DFT results

Q: What does rev-vdW-DF2//r²SCAN+rVV10 give for the reaction SiH3Cl(g) → SiH3* + Cl* (dissociative adsorption; SiH3 goes to the Si rest atom and Cl to the Si adatom) at an adatom and the nearest rest atom (bare Si and bare Si) on clean Si(111)-2×2 with adatoms (cell area 1.54 nm²) (remark: r2SCAN+rVV10 missed its lab check on barriers)?
A: The barrier height ΔE‡ referenced to the adsorbed reactant state is 0.14 eV, the ETS relative to the separated reactants is -0.26 eV, the activation energy of the backward reaction is 1.70 eV and the maximum cumulative rise in energy from any state to a later one on the reaction profile, net of any dips is 0.14 eV.

Q: What does HSE06-D3(BJ)//r²SCAN+rVV10 with a CCSD(T) cluster correction give for the etch step (*O)2SiF2 + CHF3(g) → (*O)SiF3 + *OCHF2 (CHF3 breaking the Si-O back bond; once the site has reacted with 1 HF) on F-terminated α-cristobalite SiO2(101) (4.9 F nm⁻²) (cell area 1.63 nm²) (remark: r2SCAN+rVV10 missed its lab check on barriers)?
A: The ΔE‡ relative to the adsorbed reactants is 2.99 eV, the barrier height relative to the separated reactants is 2.80 eV, the reverse activation barrier is 2.61 eV and the largest energy rise from any state to a later one on the reaction profile (overall barrier) is 2.99 eV.